DFT results

formula & symmetry & system & functional & remark & result \\
\hline
monoclinic gallium(III) oxide & - & substitutional Ca on the Ga site next to substitutional Si on the Ga site, charge 0, at a 6-fold site of Ga and a 4-fold site of Ga, C1 symmetry, local vibrational mode: the 2nd highest of 4 & PBEsol at r2SCAN's lattice & its lab check passed, but had no case like this & harmonic wavenumber 873 cm-1 \\
InGaZnO$_4$ (space group R3m) doped with 1.4×10²¹ cm⁻³ Lu on 11.1% of the Zn sites & - & Ga–Zn layer-segregated crystal, periodically repeated neutral dopant, fixed undoped r2SCAN cell, mirror-only (m) site & r2SCAN & not checked against measurements; the cell's shape limits the site symmetry & average bond length around Lu 2.078 Å; d$_{min}$(Lu–NN) 2.073 Å; longest bond length around Lu 2.080 Å; Lu off-centering distance 0.04 Å; average first-nearest-neighbor (1NN) distance at the host site prior to substitution 1.987 Å \\
rhombohedral LAO & - & substitutional N on the O site, total spin moment of 2 μB in the +1 charge state and 1 μB in the 0 charge state & DD-r2SCAN + one-dimensional multiphonon theory with HSE06 coupling & one charge is never the lowest (negative U); the spin is unsure; the carrier changes its orbital on the way; such values missed their lab check badly, and real capture can be far faster & direct multiphonon hole capture cross-section at 300 K, charge state 0 1.9e-17 cm² \\
GaN in the flat-layer P6_3/mmc-type hexagonal structure (planarity imposed), with Zn on 8.33% and Si on 8.33% of cation sites & - & in-plane lattice fixed to that of wurtzite (0001) at 0% biaxial strain, one Ga$_{40}$Zn$_4$Si$_4$N$_{48}$ special quasirandom structure & PBEsol & not checked against measurements & film energy relative to the wurtzite-type film 523.2 meV per formula unit \\
aqueous cleavage of the Si-Sb bond of Si(OH)3-SbH2 (a cluster model of antimony-doped silicon) by F⁻ & - & associative pathway, 3 additional explicit waters, etchant concentration 1 mol/L & LC-ωPBE-D3(BJ)/SMD//B3LYP-D4 & this method missed its lab check & Gibbs energy change ΔG for forming the prereaction complex from the separated reactants at 25 °C 21.4 kJ/mol; Gibbs energy of activation Δ‡G for TS1 measured from the isolated reactants (formation of the Si-F bond, 25 °C) 46.3 kJ/mol; ΔG for forming the first intermediate, an adduct, from the separate reactants at 25 °C 30.8 kJ/mol; relative free energy of the bond-cleaved second intermediate bearing a new group on its center (25 °C, sum of isolated reactants set to zero) -5.6 kJ/mol; Gibbs energy ΔG of transition state 3 (hydrogen transfer step) with respect to infinitely separated reactants at 25 °C 21.9 kJ/mol; ΔG of the product complex vs. separated reactants (25 °C) -49.2 kJ/mol \\
the aqueous cleavage of the Sc-O bond of Sc(OH)2(H2O)-OSi(OH)3 (a cluster model of a silicate of Sc) by OH⁻ & - & 3 further explicit waters, etchant at 1 mol/L, hydrolysis & ωB97M-V/SMD//B3LYP-D4 & this method missed its lab check; includes the metal's uptake of water; the metal may hold too few waters; forms with a further bridge, which can be much lower, were left out & electronic energy ΔE of the prereaction complex referenced to the free reactants -151.9 kJ/mol; ΔE‡ for Sc–O cleavage relative to separated reactants -119.7 kJ/mol; E$_{el}$(product complex) − E$_{el}$(separated reactants) -135.6 kJ/mol \\
Cu & Fm-3m & randomly placed Ta atoms on Cu sites, 2.9 per 100 lattice sites & PBEsol & - & typical Ta–Ta nearest-neighbor distance 3.97 Å; typical distance d(Ta–Cu) to the closest Cu atom 2.57 Å; typical Cu–Cu nearest-neighbor distance 2.50 Å \\
polar orthorhombic (Pca21) ZrO$_2$ with In on 6.25% of the cation sites and compensating vacancies on 1.56% of the O sites & - & Zr$_{30}$In$_2$O$_{63}$ SQS (one configuration), (111) film strained biaxially by -2%, collective polarization reversal with role reversal of polar and spacer layers & PBEsol & the same calculation in r2SCAN+rVV10 missed its lab check; real films switch at far lower fields & intrinsic E$_c$ from the steepest slope of the path (forward) 6.9 MV/cm; homogeneous-switching coercive field from the path's steepest slope, backward 4.9 MV/cm \\
ordered Hf$_{0.5}$Zr$_{0.5}$O$_2$ & Pc & O vacancy next to an O vacancy, two O sites: 2 Hf + 2 Zr at d̄ = 2.19 Å, and 2 Hf + 2 Zr at d̄ = 2.19 Å, M = 1 μB (q = +1), 0 μB (q = 0), metastable at q = +1 & r2SCAN & this method missed its lab check & (+1/0) charge transition level above the VBM 3.11 eV; (+1/0) charge transition level below the CBM 1.36 eV \\
amorphous oxide with a metal composition of In:Ga:Zn = 3:1:2 & - & O atom (bonded to 3 In and 1 Zn; 3.39 Å from the defect) at an O vacancy with one H 3.3 Å away (charge -1; as H on metal; the missing O was bonded to 3 In and 1 Zn; the metals nearest to the vacant site are In at 1.7 Å, In at 2.1 Å, In at 2.5 Å, In at 2.7 Å and Zn at 3.7 Å) & HSE06 on r2SCAN geometries & such values missed their lab check; a learned potential made the glass; it may ionize in a larger cell; metals trap two of the electrons, and in HSE06 such forms are almost never as stable as charge +1 & electric quadrupole coupling constant C_Q of the O-17 nucleus 2.83 MHz \\
dissociation of adsorbed SiH$_2$Cl$_2$ into adsorbed SiH$_2$Cl and Cl on W-covered, Si-terminated tetragonal WSi$_2$(112) (18.5 W nm⁻²) & - & 1.24 nm² of surface per periodic cell & RPBE//rev-vdW-DF2 & an adsorbed state may be short-lived; the layer is metastable; only an estimate, as no saddle converged; further bonds break past the saddle & reverse E$_a$ relative to isolated adsorbed products 1.33 eV \\
Si(111) surface with every top-layer Si capped by one OH, after 7.8 OH per nm² are exchanged for Cl & - & reaction OH(surface) + 1/2 Cl2(g) → Cl(surface) + 1/2 O2(g) + 1/2 H2(g), simulation cell with a 1.15 nm² cross-section parallel to the surface & RPBE//r2SCAN+rVV10 & r2SCAN+rVV10 missed its lab check on metals & mean differential reaction energy over the range from zero to this coverage 1.37 eV \\